Simulation summary

IrSr3LiO6 (C2/c), (001) face, top layer Sr, then O | r²SCAN | work function φ: 2.4 eV
In4PdRh3 (R-3m), (10-11) face, top layer In, then Rh, In, Rh, In and Rh | r²SCAN | work function φ: 4.2 eV
GaCo4Mn3 (I4/mmm), (101) face, top layer a half-occupied layer of Co, then Mn, Co and Mn | r²SCAN | work function φ: 4.1 eV
Fe2YbGe2 (I4/mmm), (001) face, top layer a half-occupied layer of Yb, then Ge | r²SCAN | work function φ: 2.5 eV